First-principles data

When Sc2AlN3 [Immm] (+3% biaxial strain in the (001) plane) is calculated with DFT-PBEsol, the theoretical VBM–CBM gap is 0.4 eV.